r²SCAN+rVV10//rev-vdW-DF2 run on SiF adlayer on the Si-terminated WSi2(112) surface (tetragonal phase), 1.24 nm² cell (remark: not checked against measurements; the surface itself rearranges; lies above a mixture of thinner and denser layers in rev-vdW-DF2) finished: ΔE_f per adsorbate at θ = 3.2 nm⁻² (ref. HF(g), SiH4(g), H2(g)) = -1.41 eV
RPBE//rev-vdW-DF2 run on Si-terminated TaSi2(10-12) with an adlayer of SiF, 1.53 nm² cell (remark: not checked against measurements; the surface itself rearranges; lies above a mixture of thinner and denser layers in rev-vdW-DF2) finished: ΔE_f per adsorbate at θ = 5.9 nm⁻² (ref. HF(g), SiH4(g), H2(g)) = -1.15 eV
r²SCAN+rVV10//rev-vdW-DF2 run on CN adlayer on the Si-terminated HfSi(210) surface (b < c < a), 1.07 nm² cell (remark: not checked against measurements; at best metastable in rev-vdW-DF2) finished: ΔE_f per adsorbate at θ = 7.5 nm⁻² (ref. CH4(g), NH3(g), H2(g)) = 2.74 eV
RPBE//rev-vdW-DF2 run on an adlayer of atomic C on Si-terminated ZrSi2(021) (axes c < a < b), 0.92 nm² cell (remark: not checked against measurements; the surface itself rearranges) finished: mean energy of formation per adsorbate from CH4(g) and H2(g) at 8.7 per nm² = 2.29 eV, mean energy of formation per adsorbate from CH4(g) and H2(g) at 10.9 per nm² = 2.33 eV, mean energy of formation per adsorbate from CH4(g) and H2(g) at 12.0 per nm² = 2.48 eV
rev-vdW-DF2 run on an adlayer of atomic Si on Ni(111), 0.85 nm² cell (remark: not checked against measurements; lies above a mixture of thinner and denser layers in rev-vdW-DF2) finished: mean energy of formation per adsorbate from SiH4(g) and H2(g) at 4.7 per nm² = -0.93 eV, mean energy of formation per adsorbate from SiH4(g) and H2(g) at 7.1 per nm² = -0.94 eV, mean energy of formation per adsorbate from SiH4(g) and H2(g) at 9.4 per nm² = -0.96 eV
RPBE//rev-vdW-DF2 run on C adatom layer on the (111) face of rhodium, 1.01 nm² cell finished: mean energy of formation per adsorbate from CH4(g) and H2(g) at 11.9 per nm² = 2.85 eV
rev-vdW-DF2 run on an adlayer of SiH on Si-terminated NiSi2(111), 1.15 nm² cell (remark: not checked against measurements; the surface itself rearranges; at best metastable in rev-vdW-DF2) finished: mean energy of formation per adsorbate from SiH4(g) and H2(g) at 12.2 per nm² = 0.03 eV
RPBE//rev-vdW-DF2 run on atomic chlorine overlayer on the Mo/Si-terminated tetragonal MoSi2(110) surface, 1.25 nm² cell (remark: not checked against measurements; the surface itself rearranges) finished: mean energy of formation per adsorbate from Cl2(g) at 12.0 per nm² = -0.87 eV
optB88-vdW//rev-vdW-DF2 run on adlayer of Cp on Ru(10-15), 1.35 nm² cell (remark: not checked against measurements; lies above a mixture of thinner and denser layers in rev-vdW-DF2) finished: mean energy of formation per adsorbate from CH4(g) and H2(g) at 3.7 per nm² = 4.27 eV
RPBE//rev-vdW-DF2 run on adlayer of ScCp on Al/Sc-terminated Al3Sc(111), 2.03 nm² cell (remark: not checked against measurements) finished: average formation energy per adsorbate at a coverage of 0.5 nm⁻², relative to bulk Sc and gas-phase CH4 and H2 = 4.67 eV, average formation energy per adsorbate at a coverage of 1.0 nm⁻², relative to bulk Sc and gas-phase CH4 and H2 = 4.78 eV, average formation energy per adsorbate at a coverage of 1.5 nm⁻², relative to bulk Sc and gas-phase CH4 and H2 = 4.75 eV, average formation energy per adsorbate at a coverage of 2.0 nm⁻², relative to bulk Sc and gas-phase CH4 and H2 = 4.81 eV, average formation energy per adsorbate at a coverage of 2.5 nm⁻², relative to bulk Sc and gas-phase CH4 and H2 = 4.83 eV, average formation energy per adsorbate at a coverage of 3.0 nm⁻², relative to bulk Sc and gas-phase CH4 and H2 = 4.90 eV
optB88-vdW//rev-vdW-DF2 run on Si-terminated CoSi2(111) with an adlayer of SiCl, 1.12 nm² cell (remark: not checked against measurements) finished: ΔE_f per adsorbate at θ = 0.9 nm⁻² (ref. SiH4(g), HCl(g), H2(g)) = -1.28 eV, ΔE_f per adsorbate at θ = 5.4 nm⁻² (ref. SiH4(g), HCl(g), H2(g)) = -1.50 eV, ΔE_f per adsorbate at θ = 8.1 nm⁻² (ref. SiH4(g), HCl(g), H2(g)) = -1.48 eV, ΔE_f per adsorbate at θ = 9.9 nm⁻² (ref. SiH4(g), HCl(g), H2(g)) = -1.06 eV
RPBE//rev-vdW-DF2 run on platinum (111) surface with adsorbed CH, 1.29 nm² cell finished: mean energy of formation per adsorbate from CH4(g) and H2(g) at 0.8 per nm² = 0.98 eV, mean energy of formation per adsorbate from CH4(g) and H2(g) at 2.3 per nm² = 1.04 eV, mean energy of formation per adsorbate from CH4(g) and H2(g) at 4.7 per nm² = 1.22 eV, mean energy of formation per adsorbate from CH4(g) and H2(g) at 7.0 per nm² = 1.47 eV, mean energy of formation per adsorbate from CH4(g) and H2(g) at 14.8 per nm² = 2.16 eV
RPBE//rev-vdW-DF2 run on an adlayer of NH on Co(0001), 0.85 nm² cell (remark: not checked against measurements) finished: mean energy of formation per adsorbate from NH3(g) and H2(g) at 15.3 per nm² = 0.96 eV, mean energy of formation per adsorbate from NH3(g) and H2(g) at 16.5 per nm² = 1.13 eV, mean energy of formation per adsorbate from NH3(g) and H2(g) at 18.8 per nm² = 1.40 eV
r²SCAN+rVV10//rev-vdW-DF2 run on an adlayer of NH2 on N-terminated ε-TaN(10-11), 1.12 nm² cell (remark: not checked against measurements; lies above a mixture of thinner and denser layers in rev-vdW-DF2) finished: mean energy of formation per adsorbate from NH3(g) and H2(g) at 5.4 per nm² = -1.72 eV
optB88-vdW//rev-vdW-DF2 run on an adlayer of SiH on Si-terminated C54-TiSi2(111), 1.36 nm² cell (remark: not checked against measurements) finished: mean energy of formation per adsorbate from SiH4(g) and H2(g) at 0.7 per nm² = 0.01 eV
r²SCAN+rVV10//rev-vdW-DF2 run on adlayer of Me-amd on Si-terminated IrSi(011) (axes b < a < c), 1.57 nm² cell, Me-amd: N,N'-dimethylacetamidinate (remark: not checked against measurements) finished: ΔE_f per adsorbate at θ = 0.6 nm⁻² (ref. CH4(g), NH3(g), H2(g)) = 2.74 eV, ΔE_f per adsorbate at θ = 1.3 nm⁻² (ref. CH4(g), NH3(g), H2(g)) = 2.83 eV, ΔE_f per adsorbate at θ = 1.9 nm⁻² (ref. CH4(g), NH3(g), H2(g)) = 2.98 eV, ΔE_f per adsorbate at θ = 2.5 nm⁻² (ref. CH4(g), NH3(g), H2(g)) = 3.05 eV, ΔE_f per adsorbate at θ = 3.2 nm⁻² (ref. CH4(g), NH3(g), H2(g)) = 3.25 eV, ΔE_f per adsorbate at θ = 3.8 nm⁻² (ref. CH4(g), NH3(g), H2(g)) = 3.54 eV
r²SCAN+rVV10//rev-vdW-DF2 run on F adatom layer on the (111) face of molybdenum, 1.2 nm² cell (remark: may be too high, as it was run without spin) finished: mean energy of formation per adsorbate from F2(g) at 0.8 per nm² = -4.37 eV, mean energy of formation per adsorbate from F2(g) at 2.5 per nm² = -4.52 eV, mean energy of formation per adsorbate from F2(g) at 5.8 per nm² = -4.56 eV, mean energy of formation per adsorbate from F2(g) at 8.3 per nm² = -4.44 eV, mean energy of formation per adsorbate from F2(g) at 11.6 per nm² = -4.19 eV, mean energy of formation per adsorbate from F2(g) at 14.1 per nm² = -4.00 eV
rev-vdW-DF2 run on iridium (111) surface with adsorbed BH, 1.03 nm² cell finished: mean energy of formation per adsorbate from BH3(g) and H2(g) at 1.0 per nm² = -2.21 eV, mean energy of formation per adsorbate from BH3(g) and H2(g) at 3.9 per nm² = -2.19 eV, mean energy of formation per adsorbate from BH3(g) and H2(g) at 7.8 per nm² = -2.17 eV, mean energy of formation per adsorbate from BH3(g) and H2(g) at 9.7 per nm² = -2.15 eV, mean energy of formation per adsorbate from BH3(g) and H2(g) at 11.6 per nm² = -2.12 eV, mean energy of formation per adsorbate from BH3(g) and H2(g) at 13.6 per nm² = -2.10 eV
optB88-vdW//rev-vdW-DF2 run on an adlayer of Cp on Al-terminated γ-TiAl(110), 1.83 nm² cell (remark: not checked against measurements; the surface itself rearranges; at best metastable in rev-vdW-DF2; a forced packing, past saturation) finished: mean energy of formation per adsorbate from CH4(g) and H2(g) at 5.5 per nm² = 6.14 eV
optB88-vdW//rev-vdW-DF2 run on O adatom layer on NiAl(110) terminated by both Al and Ni atoms, 0.94 nm² cell (remark: not checked against measurements; the surface itself rearranges; at best metastable in rev-vdW-DF2; may be far too high, as forms that rebuild the surface were set aside) finished: mean energy of formation per adsorbate from O2(g) at 14.9 per nm² = -3.45 eV
optB88-vdW//rev-vdW-DF2 run on C adatom layer on NiSi(111) terminated by both Ni and Si atoms, 1.16 nm² cell (remark: not checked against measurements) finished: mean energy of formation per adsorbate from CH4(g) and H2(g) at 0.9 per nm² = 1.96 eV, mean energy of formation per adsorbate from CH4(g) and H2(g) at 5.2 per nm² = 1.93 eV
optB88-vdW//rev-vdW-DF2 run on I adlayer on the Al-terminated Ni2Al3(10-11) surface, 1.21 nm² cell (remark: not checked against measurements) finished: mean energy of formation per adsorbate from I2(g) at 0.8 per nm² = -2.26 eV, mean energy of formation per adsorbate from I2(g) at 1.7 per nm² = -2.28 eV, mean energy of formation per adsorbate from I2(g) at 2.5 per nm² = -2.22 eV, mean energy of formation per adsorbate from I2(g) at 3.3 per nm² = -2.19 eV, mean energy of formation per adsorbate from I2(g) at 4.1 per nm² = -2.12 eV, mean energy of formation per adsorbate from I2(g) at 5.0 per nm² = -2.03 eV
RPBE//rev-vdW-DF2 run on an adlayer of atomic O on W(110), 1.14 nm² cell (remark: the surface itself rearranges; lies above a mixture of thinner and denser layers in rev-vdW-DF2) finished: mean energy of formation per adsorbate from O2(g) at 17.6 per nm² = -2.91 eV
r²SCAN+rVV10//rev-vdW-DF2 run on Al adatom layer on the (111) face of copper, 0.9 nm² cell (remark: not checked against measurements; lies above a mixture of thinner and denser layers in rev-vdW-DF2) finished: ΔE_f per adsorbate at 4.4 nm^-2 vs. Al(s), mean = -0.08 eV, ΔE_f per adsorbate at 6.7 nm^-2 vs. Al(s), mean = -0.24 eV, ΔE_f per adsorbate at 8.9 nm^-2 vs. Al(s), mean = -0.27 eV, ΔE_f per adsorbate at 11.1 nm^-2 vs. Al(s), mean = -0.38 eV
RPBE//rev-vdW-DF2 run on atomic F overlayer on Si-terminated PtSi(011), with axes b < a < c, 1.58 nm² cell (remark: not checked against measurements) finished: mean energy of formation per adsorbate from F2(g) at 0.6 per nm² = -4.32 eV, mean energy of formation per adsorbate from F2(g) at 2.5 per nm² = -4.33 eV, mean energy of formation per adsorbate from F2(g) at 5.1 per nm² = -4.33 eV
r²SCAN+rVV10//rev-vdW-DF2 run on acetylacetonate (acac) adlayer on Al/Co-terminated CoAl(110), 0.91 nm² cell, acac: acetylacetonate (remark: not checked against measurements; a forced packing, past saturation; the energy of spin polarization is rev-vdW-DF2's; the slab's lower magnetic state isn't used) finished: ΔE_f per adsorbate at θ = 4.4 nm⁻² (ref. CH4(g), H2O(g), H2(g)) = 5.06 eV
optB88-vdW//rev-vdW-DF2 run on adlayer of CoCp on Co/Si-terminated CoSi(100), 1.56 nm² cell (remark: not checked against measurements) finished: average formation energy per adsorbate at a coverage of 0.6 nm⁻², relative to bulk Co and gas-phase CH4 and H2 = 4.28 eV, average formation energy per adsorbate at a coverage of 1.9 nm⁻², relative to bulk Co and gas-phase CH4 and H2 = 4.29 eV, average formation energy per adsorbate at a coverage of 2.6 nm⁻², relative to bulk Co and gas-phase CH4 and H2 = 4.30 eV, average formation energy per adsorbate at a coverage of 3.2 nm⁻², relative to bulk Co and gas-phase CH4 and H2 = 4.68 eV, average formation energy per adsorbate at a coverage of 3.8 nm⁻², relative to bulk Co and gas-phase CH4 and H2 = 4.95 eV
rev-vdW-DF2 run on Al-terminated Al3Ta(110) with an adlayer of C2H5, 1.4 nm² cell (remark: not checked against measurements; the surface itself rearranges; at best metastable in rev-vdW-DF2; may be far too high, as forms that rebuild the surface were set aside) finished: mean energy of formation per adsorbate from CH4(g) and H2(g) at 9.3 per nm² = 1.86 eV
optB88-vdW//rev-vdW-DF2 run on an adlayer of CH3CH(CH3)O on Si/Ti-terminated Ti5Si3(0001), 1.44 nm² cell (remark: not checked against measurements; the surface itself rearranges; a forced packing, past saturation; its magnetic state may differ from rev-vdW-DF2's; the program warned about an electronic state) finished: ΔE_f per adsorbate at θ = 6.3 nm⁻² (ref. CH4(g), H2O(g), H2(g)) = 0.66 eV
optB88-vdW//rev-vdW-DF2 run on adlayer of MeCp on Sc/Si-terminated ScSi(010) (axes c < a < b), 1.16 nm² cell (remark: not checked against measurements) finished: mean energy of formation per adsorbate from CH4(g) and H2(g) at 0.9 per nm² = 4.16 eV, mean energy of formation per adsorbate from CH4(g) and H2(g) at 1.7 per nm² = 4.11 eV, mean energy of formation per adsorbate from CH4(g) and H2(g) at 2.6 per nm² = 4.36 eV, mean energy of formation per adsorbate from CH4(g) and H2(g) at 3.4 per nm² = 4.71 eV, mean energy of formation per adsorbate from CH4(g) and H2(g) at 4.3 per nm² = 5.13 eV
rev-vdW-DF2 run on N-adsorbed RhSi(011) (MnP-type, Si-terminated, axes b < a < c), 1.58 nm² cell (remark: not checked against measurements; the surface itself rearranges; at best metastable in rev-vdW-DF2; lies above a mixture of thinner and denser layers in rev-vdW-DF2; the program warned about an electronic state) finished: mean energy of formation per adsorbate from N2(g) at 13.3 per nm² = 0.69 eV
RPBE//rev-vdW-DF2 run on (110) facet of IrAl, Al/Ir-terminated, with adsorbed NH, 1.02 nm² cell (remark: not checked against measurements) finished: mean energy of formation per adsorbate from NH3(g) and H2(g) at 1.0 per nm² = 0.40 eV, mean energy of formation per adsorbate from NH3(g) and H2(g) at 3.9 per nm² = 0.42 eV, mean energy of formation per adsorbate from NH3(g) and H2(g) at 5.9 per nm² = 0.39 eV, mean energy of formation per adsorbate from NH3(g) and H2(g) at 7.8 per nm² = 0.43 eV